DFT results

Formula & Space group & System & Theory & Result \\
\hline
cubic diamond (C) & - & point defect Co$_{\mathrm{C}}$ & DD-RSH-CAM & distance from the Co atom to its nearest neighbour, C (charge +1) 1.72 Å; displacement of the Co atom from the lattice site (charge +1) 0.02 Å; distance from the Co atom to its nearest neighbour, C (charge 0) 1.74 Å; displacement of the Co atom from the lattice site (charge 0) 0.07 Å; distance from the Co atom to its nearest neighbour, C (charge -1) 1.75 Å; displacement of the Co atom from the lattice site (charge -1) 0.04 Å \\
4H-SiC & #186 & point defect Co$_{\mathrm{Si}}$, on the 2b site with 4 C neighbours at a mean 1.89 Å & DFT-HSE06 & distance from the Co atom to its nearest neighbour, C (charge -2) 2.02 Å; displacement of the Co atom from the lattice site (charge -2) 0.01 Å \\